r²SCAN+rVV10 run on SiSe (P-1) finished: energy of formation = -0.35 eV/atom
r²SCAN+rVV10 run on Au2SbI (Pmmn) finished: calculated band gap = 0.00 eV
r²SCAN+rVV10 run on CuTiO2(SeO3) (P-1) (remark: the magnetic order is undecided) finished: largest atomic moment = 0.67 μB, magnetisation = 0.00 T, lead of parallel spins over the best other order = -0.5 meV per magnetic atom
r2SCAN run on strontium tungsten germanide SrW4Ge (Pmma) finished: energy of formation = -0.15 eV/atom